Computed values

1. TaNbGe (Fmmm), -2% uniaxial strain along [001]: HSE06 calculated Eg 0.00 eV
2. BaMgAu2V2O8 (P-3, no. 147): B1WC calculated Eg 2.85 eV
3. ordered Ga0.5Al0.5Se (P-6m2, no. 187), lattice fixed to that of GaAlTe2: DD-RSH-CAM calculated Eg 1.35 eV
4. ordered Sc0.5In0.5N (C2/m, no. 12), -1.2% uniaxial deformation along [001]: HSE06 calculated Eg 2.52 eV
5. CuInAl3GaO8 (R3m, no. 160), (0001) plane strained biaxially by -1.5%, remaining dimensions unchanged: TASK calculated Eg 0.75 eV
6. MgSiS3 (R-3): DD-RSH-CAM calculated Eg 2.87 eV
7. ZnHgO2 (C2/c), -3% biaxial strain in the (001) plane: HSE06 calculated Eg 2.31 eV
8. CaCdAsH (P63mc), on the lattice of CaCdPH: B3PW91 calculated Eg 2.17 eV
9. Ba2FeTaO6 (Fm-3m), on the lattice of Ba2AlTaO6: HSE06 calculated Eg 2.79 eV
10. Au3PO4 (P-3m1): PBEsol calculated Eg 0.00 eV
11. Ag2GaBSe4 (I-4, no. 82): r2SCAN calculated Eg 1.34 eV
12. Tl2Ga2AlN5 (R3m): HSEsol calculated Eg 0.39 eV